DFT results

ferroelectric orthorhombic HfO2, complex formed by a silicon-for-hafnium substitution and a vacant oxygen site (SiHf–VO), charge -1, spin 1/2, on the O site with 3 Hf at a mean 2.10 Å, about C1 symmetry, nucleus: Hf with 6 O at 2.00 to 2.29 Å, 3.28 Å from the atom with the most spin by DFT-HSE06 (remark: the electron may be partly the host's own; the isotropic part lacks core polarization) -> principal component of A(¹⁷⁷Hf) with the smallest absolute value 35.8 MHz, ¹⁷⁷Hf HFC principal value Aii (second largest in magnitude) 37.3 MHz, largest-magnitude principal value of the ¹⁷⁷Hf hyperfine tensor 47.9 MHz